First-principles data

According to PBE+D3(BJ), monoclinic ZrTiCl8 (P2, #3) has an enthalpy of mixing ΔH_mix from the P2/c end members ZrCl4 and TiCl4 of 1.746 meV per atom.